Calculated properties

## columbite nickel(II) niobate
vdW-DF3-opt2 results
calculated band gap: 1.21 eV
measured: band gap 2.2 eV (columbite-type orthorhombic)

## HgTe (space group F-43m)
rev-vdW-DF2 results
TO phonon at Γ: 102 cm⁻¹
measured: zone-centre TO phonon 14 meV (zincblende, 300 K)